Computed values

Q: What does transition-state theory on r2SCAN+rVV10 give for an isolated Al adatom at the B-type step (triangular microfacet) on Cu(111) (remark: this method missed its lab check on barriers; the adatom is metastable, as it's lower once it enters or rearranges the surface)?
A: The rate per path of hopping along the step's foot (25 °C) is 2.6e+07 s⁻¹, the rate per path of hopping along the step's foot (100 °C) is 2.9e+08 s⁻¹, the rate per path of hopping along the step's foot (250 °C) is 4.3e+09 s⁻¹ and the rate per path of hopping along the step's foot (400 °C) is 2e+10 s⁻¹.